Calculated properties

We ran LAK on r²SCAN geometries on a Ga atom (bonded to 4 O; to 5 O without the defect; 2.45 Å from the defect) at an O vacancy holding one H (charge +1; as H on metal; the missing O was bonded to 2 Ga and 1 Zn; nearest metals Zn at 2.2 Å, Ga at 2.2 Å, Ga at 2.4 Å, Zn at 2.8 Å and Ga at 3.2 Å) in InGaZnO$_{4}$ in the amorphous phase (remark: such values missed their lab check; a learned potential made the glass) and found that its quadrupole coupling C_Q of ⁷¹Ga is 9.0 MHz.
We ran r²SCAN-D4//ωB97X-D3(BJ) on the gas-phase dissociative electron attachment e⁻ + CrO → Cr⁻ + O (remark: not checked against measurements) and found that its thermochemical threshold energy at 0 K is 4.35 eV.
When the aqueous conversion of [As(OH)$_{3}$] and C$_{6}$H$_{6}$O$_{2}$ into [As(C$_{6}$H$_{4}$O$_{2}$)(OH)] with elimination of 2 H$_{2}$O (ligand, in any protonation state: catecholate) is calculated with ωB97M-V/SMD//B3LYP-D4 with 12 explicit outer waters plus a DLPNO-CCSD(T) correction found without them (remark: not checked against measurements, and ωB97M-V/SMD's mean absolute error on binding constants is 1.8 log units; a structure keeps a stray imaginary mode), the log10 of the equilibrium constant at 25 °C is 0.1.
When the sublimation 1/2 Ta2(NEt2)4Cl6(s) → TaC8Cl3H20N2(g) (molecular crystal, space group P-1, 2 formula units per primitive cell) is calculated with PBE0-D4//rev-vdW-DF2 (remark: the same calculation in rev-vdW-DF2 missed its lab check on differences between like compounds), the static sublimation energy (no vibrations) is 108.6 kJ/mol and the sublimation enthalpy at 298 K (estimated as the static energy minus 2RT) is 103.6 kJ/mol.